- InSiTe3 [P-31m], (0001) biaxial strain, ε = +0.5%: SevenNet-l3i5+D3(BJ) (machine-learned potential) volume 31 Å³/atom
- Mg4S2I3Br [Cm]: PBEsol+D3 formation energy -1.7 eV/atom
- MnFeCo3PtNi2 [P2/m]: TM computed band gap 0.0 eV
- W2S3Se [Cm]: r2SCAN+D3(BJ) hole mass (harmonic mean over directions) 0.693 m_e
- Ag2LiSbSe4 [I-42m]: rMS-RPBEl computed band gap 0.3 eV
- ScIn3S6 [R-3]: GGA-PBEsol mean electron effective mass 0.15 m_e
- YGa [Cmcm], under uniaxial strain of -2% in the [100] direction: DFT-LDA computed band gap 0.0 eV
- FeMn2Pt3 [P3m1]: MACE-MPA-0 (machine-learned potential) (remark: not the ground state) bulk modulus 147 GPa
- In4NPAs2 [P3m1], 2 GPa: r2SCAN meta-GGA density of states within about 0.2 eV of the Fermi level 0.078 states/eV per atom
- Na2SnCl4 [Cmmm]: SCAN+rVV10 (remark: doubtful) mean electron effective mass 0.67 m_e
- CdZn3Se2Te2 [Pmm2]: GGA-PBEsol (remark: doubtful) mean electronic relative permittivity 8.938, long-wavelength refractive index (mean over directions) 2.990
- Ti3MoRu3Co [P4mm], (100) biaxial strain, ε = +1%: HSEsol (remark: doubtful) volume 14 Å³/atom
- tetragonal YC2 [I4/mmm], +2% uniaxial strain along [110], other dimensions held: GGA-PBEsol density of states within about 0.2 eV of the Fermi level 0.250 states/eV per atom, mean Fermi velocity 9.415 10⁵ m/s, energy relative to the unstrained cell 2.774 meV/atom, uniaxial stress, positive in tension 4.278 GPa
- VNi7Ge2 [I4/mmm]: TASK density of states within about 0.2 eV of the Fermi level 0.411 states/eV per atom
- MoB [I41/amd]: HSEsol density of states within about 0.2 eV of the Fermi level 0.265 states/eV per atom
- Hf3Zr2N4 [C2/m]: GGA-PBEsol formation energy -1.8 eV/atom
- CsScMnI6 [P312], (0001) biaxial strain, ε = +3%: CHGNet 0.3.0 (machine-learned potential) volume 49 Å³/atom
- FeNiPt2 [P-1]: GGA-PBEsol formation energy -0.1 eV/atom
- Sc2CrIr9 [P4/mmm]: PBEsol+DMFT computed band gap 0.0 eV
- In3Ga2P4As [I-4m2], 6 GPa: B1WC computed band gap 1.8 eV
- WAl8 [I4/mmm]: r2SCAN+SOC computed band gap 0.0 eV
- Hf3Mo4N7 [C2/m]: GGA-PBEsol computed band gap 0.0 eV
- EuNi4Sb2 [I4/mcm]: MACE-MPA-0 (machine-learned potential) volume 17 Å³/atom
- Li3Nb2S11 [C2/c]: GGA-PBEsol bulk modulus 12 GPa
- ZnZrO3 [R3c], in the ZnTiO3 lattice: GGA-PBEsol shear modulus (Hill average) 54.98 GPa, Young's modulus (Hill average) 154.5 GPa, elastic constant C11 400.4 GPa, elastic constant C12 298.8 GPa, elastic constant C13 229.4 GPa
- CoPtNi4 [C2/m]: EAM (force field) bulk modulus 196 GPa
- Sc3GaO [Pm-3m]: GGA-PBEsol (remark: without LO-TO splitting) highest zone-center phonon frequency 532 cm-1
- Ga3PBi2 [P4/mmm]: HSE06 hybrid DFT formation energy 0.2 eV/atom
- Ta2V3W [R-3m]: HISS+SOC computed band gap 0.0 eV
- Cr3C2 [Cmcm], (001) biaxial strain, ε = +3%: HSE06 hybrid DFT computed band gap 0.0 eV; vs measured: unstrained Cr3C2 (Pnma): band gap 0 eV (metallic, no gap)
- Cd2Zn3STe4 [R3m], +4.5% shear strain between [1-100] and [11-20]: HSE06 hybrid DFT computed smallest direct gap 1.006 eV, energy relative to the unstrained cell 3.021 meV/atom, shear stress 0.791 GPa
- RhCo [Pm-3m]: r2SCAN meta-GGA (remark: doubtful: it includes the strain energy of another functional's geometry) energy relative to the C2/m structure -57.89 meV/atom